Formula & Symmetry & System & experimental value & Theory & Remark & Result \\
\hline
Ca2ZnN2 & I4/mmm & +1.6% biaxial strain in the (001) plane & - & GLLB-SC & - & directional harmonic mean hole mass ⟨1/m$_h$*⟩⁻¹ 0.794 m₀ \\
tetragonal lead(II) zirconate & P4mm & same cell size and shape as PbTiO$_3$ & - & GLLB-SC & - & directional harmonic mean hole mass ⟨1/m$_h$*⟩⁻¹ 0.549 m₀ \\
Pb2ZrTiO6 & P4/mbm & - & - & LDA+U & - & directional harmonic mean hole mass ⟨1/m$_h$*⟩⁻¹ 0.593 m₀ \\
MgBi2TiO6 & R3 & -1.6% biaxial strain in the (0001) plane & - & DFT (LDA) & doubtful & directional harmonic mean hole mass ⟨1/m$_h$*⟩⁻¹ 2.276 m₀ \\
Rb6ClBr5 & C2/m & -1% biaxial strain in the (100) plane & - & DFT-PBEsol & - & directional harmonic mean hole mass ⟨1/m$_h$*⟩⁻¹ 1.093 m₀; E(ε) − E(0) 0.854 meV atom⁻¹; average in-plane stress (σ$_{xx}$ + σ$_{yy}$)/2 (tensile > 0) -0.382 GPa \\
rhombohedral BBrN$_2$Sr$_2$ & R$\bar{3}$m & - & - & revPBE+D3(BJ) & doubtful & directional harmonic mean hole mass ⟨1/m$_h$*⟩⁻¹ 3.362 m₀ \\
forsterite (dimagnesium silicate) & - & under an applied pressure of 2.5 GPa & - & DFT-r2SCAN & - & directional harmonic mean hole mass ⟨1/m$_h$*⟩⁻¹ 2.109 m₀ \\
triclinic arsenious sulfide & P$\bar{1}$ & - & - & PBE+D3(BJ) & - & directional harmonic mean hole mass ⟨1/m$_h$*⟩⁻¹ 1.196 m₀ \\
monoclinic ordered Ge$_{0.75}$Si$_{0.25}$O$_2$ & C2/m & [100]–[010] shear strain: +1.5% & - & DFT-PBEsol & - & directional harmonic mean hole mass ⟨1/m$_h$*⟩⁻¹ 1.276 m₀; E(ε) − E(0) 1.010 meV atom⁻¹; τ 2.415 GPa \\
rhombohedral ordered KCl$_{0.5}$Br$_{0.5}$ & R$\bar{3}$m & (0001) biaxial strain, ε = +1% & - & AM05 & doubtful & directional harmonic mean hole mass ⟨1/m$_h$*⟩⁻¹ 1.843 m₀ \\
Zn2GaAl3O8 & Cm & +3% uniaxial strain along [010], other dimensions held & - & DFT-PBEsol & doubtful & directional harmonic mean hole mass ⟨1/m$_h$*⟩⁻¹ 1.461 m₀ \\
orthorhombic sodium monoxide & Pnma & +3% axial strain in the [100] direction & - & DFT-PBE & doubtful & directional harmonic mean hole mass ⟨1/m$_h$*⟩⁻¹ 1.105 m₀ \\
monoclinic Ba$_2$O$_{12}$Sc$_4$TiZr & Pm & - & - & DFT-PBEsol & doubtful & directional harmonic mean hole mass ⟨1/m$_h$*⟩⁻¹ 1.741 m₀ \\
27R-carborundum & - & (0001) biaxial strain, ε$_∥$ = +1%, ε$_⊥$ = 0 & unstrained SiC (4H, P63mc): hole mass = 1 m_e (300 K) & DFT-PBEsol & - & directional harmonic mean hole mass ⟨1/m$_h$*⟩⁻¹ 0.615 m₀; E(ε) − E(0) 3.792 meV atom⁻¹; average in-plane stress (σ$_{xx}$ + σ$_{yy}$)/2 (tensile > 0) 5.828 GPa \\
orthorhombic Ge$_3$N$_8$Zr$_3$ & Imm2 & +1% axial strain in the [001] direction & - & DFT-PBE & doubtful & directional harmonic mean hole mass ⟨1/m$_h$*⟩⁻¹ 2.471 m₀ \\
tetragonal MgS$_2$Sn & P4/nmm & - & - & r2SCAN+rVV10 & - & directional harmonic mean hole mass ⟨1/m$_h$*⟩⁻¹ 1.166 m₀ \\
rhombohedral ordered Sc$_{0.5}$In$_{0.5}$N & R$\bar{3}$m & - & - & DFT-PBEsol & - & directional harmonic mean hole mass ⟨1/m$_h$*⟩⁻¹ 0.403 m₀ \\
monoclinic HfSSe & C2/m & [010]–[100] shear strain: +1.2% & - & optB86b-vdW & - & directional harmonic mean hole mass ⟨1/m$_h$*⟩⁻¹ 0.303 m₀ \\
cubic indium trifluoride & Pm$\bar{3}$m & (001) biaxial strain, ε = -1.2% & - & TASK & doubtful & directional harmonic mean hole mass ⟨1/m$_h$*⟩⁻¹ 0.805 m₀ \\
monoclinic I$_2$LuNbP$_2$ & Pm & (100) biaxial strain, ε = +4.5% & - & DFT (LDA) & doubtful & directional harmonic mean hole mass ⟨1/m$_h$*⟩⁻¹ 1.480 m₀ \\
LiInSe2 & P-4m2 & - & - & DFT-PBEsol & - & directional harmonic mean hole mass ⟨1/m$_h$*⟩⁻¹ 0.390 m₀; shear modulus (VRH average) 13.71 GPa; E$_{Hill}$ 36.46 GPa; elastic stiffness constant C$_{11}$ 70.28 GPa; elastic stiffness constant C$_{12}$ 16.84 GPa \\
vacancy-ordered double perovskite potassium hexabromoselenate(IV) & - & - & - & DFT-PBE & doubtful & directional harmonic mean hole mass ⟨1/m$_h$*⟩⁻¹ 1.163 m₀ \\
rhombohedral BaCaCl$_2$F$_2$ & R$\bar{3}$m & - & - & DFT-PBE & - & directional harmonic mean hole mass ⟨1/m$_h$*⟩⁻¹ 4.445 m₀ \\
Ga₃TeSeS & - & two-dimensional structure, in-plane ε_xx = ε_yy = +1.5% & - & GLLB-SC & - & directional harmonic mean hole mass ⟨1/m$_h$*⟩⁻¹ 2.285 m₀ \\
tetragonal BaHf$_2$O$_6$Sr & P4/mmm & +1% axial strain in the [110] direction & - & DFT-PBE & doubtful & directional harmonic mean hole mass ⟨1/m$_h$*⟩⁻¹ 1.298 m₀ \\
rhombohedral lutetium orthoaluminate & R3c & - & - & DFT-PBE & doubtful & directional harmonic mean hole mass ⟨1/m$_h$*⟩⁻¹ 0.885 m₀ \\
Pb2NiWO6 & Fm-3m & +2% uniaxial strain along [001] & - & DFT-PBEsol & doubtful & directional harmonic mean hole mass ⟨1/m$_h$*⟩⁻¹ 0.708 m₀ \\
orthorhombic AlB$_7$N$_8$ & Imm2 & - & - & DFT (LDA) & doubtful & directional harmonic mean hole mass ⟨1/m$_h$*⟩⁻¹ 1.284 m₀ \\
rhombohedral AlGa$_2$LaO$_6$ & R3 & - & - & LDA (VWN) & - & directional harmonic mean hole mass ⟨1/m$_h$*⟩⁻¹ 1.938 m₀ \\
monoclinic KLiMn$_3$O$_6$ & C2 & under an applied pressure of 8 GPa & - & PBE+U & doubtful & directional harmonic mean hole mass ⟨1/m$_h$*⟩⁻¹ 7.672 m₀ \\
BaCaTi₂O₆ & Imm2, #44 & - & - & RPBE & doubtful & directional harmonic mean hole mass ⟨1/m$_h$*⟩⁻¹ 1.468 m₀ \\
monoclinic GaN$_3$Y$_2$ & Cm & - & - & DFT-PBE & doubtful & directional harmonic mean hole mass ⟨1/m$_h$*⟩⁻¹ 2.661 m₀ \\